DFT-HSE06 gives Al on Si's site next to B on Si's site in 3C-SiC [F-43m] (in its lowest form at each charge) (remark: not checked against measurements) a transition level above the valence band top at a hydrostatic volume change of -1.5% (0/-1) of 0.478 eV, a transition level above the valence band top at a hydrostatic volume change of +1.5% (0/-1) of 0.535 eV, a transition level above the valence band top at -2% biaxial strain in the (001) plane in the most favourable orientation (0/-1) of 0.490 eV, a transition level above the valence band top at +2% biaxial strain in the (001) plane in the most favourable orientation (0/-1) of 0.456 eV, a transition level above the valence band top at -1% strain under uniaxial stress along [110] in the most favourable orientation (0/-1) of 0.461 eV and a transition level above the valence band top at +1% strain under uniaxial stress along [110] in the most favourable orientation (0/-1) of 0.491 eV.

DFT-HSE06 predicts that Sr on Hf's site next to W on Hf's site in monoclinic HfO2 [P21/c] (in its lowest form at each charge) (remark: the supercell may bias an open shell's anisotropy; not checked against measurements) has a transition level above the valence band top at a hydrostatic volume change of -1.5% (0/-1) of 3.366 eV, a transition level above the valence band top at a hydrostatic volume change of +1.5% (0/-1) of 3.367 eV, a transition level above the valence band top at +2% biaxial strain in the (001) plane (0/-1) of 3.323 eV, a transition level above the valence band top at -1% strain under uniaxial stress along [100] (0/-1) of 3.383 eV and a transition level above the valence band top at +1% strain under uniaxial stress along [100] (0/-1) of 3.321 eV.

DFT-HSE06 gives N on O's site next to Ta on Hf's site in HfZrO4 [Pc] (an ordered alloy, in its lowest form at each charge) (remark: the supercell may bias an open shell's anisotropy; not checked against measurements) a transition level above the valence band top at a hydrostatic volume change of -1.5% (0/-1) of 5.078 eV, a transition level above the valence band top at a hydrostatic volume change of +1.5% (0/-1) of 4.962 eV, a transition level above the valence band top at -2% biaxial strain in the (001) plane (0/-1) of 5.087 eV, a transition level above the valence band top at +2% biaxial strain in the (001) plane (0/-1) of 4.923 eV, a transition level above the valence band top at -1% strain under uniaxial stress along [100] (0/-1) of 4.993 eV and a transition level above the valence band top at +1% strain under uniaxial stress along [100] (0/-1) of 5.041 eV.

DFT-HSE06 gives Zn on Al's site next to interstitial H in α-Al2O3 [R-3c] (in its lowest form at each charge) (remark: the supercell may bias an open shell's anisotropy; not checked against measurements) a transition level above the valence band top at a hydrostatic volume change of -1.5% (+2/+1) of 0.319 eV, a transition level above the valence band top at a hydrostatic volume change of +1.5% (+2/+1) of 0.427 eV, a transition level above the valence band top at -2% biaxial strain in the (001) plane (+2/+1) of 0.187 eV, a transition level above the valence band top at +2% biaxial strain in the (001) plane (+2/+1) of 0.327 eV, a transition level above the valence band top at -1% strain under uniaxial stress along [100] in the most favourable orientation (+2/+1) of 0.328 eV and a transition level above the valence band top at +1% strain under uniaxial stress along [100] in the most favourable orientation (+2/+1) of 0.342 eV.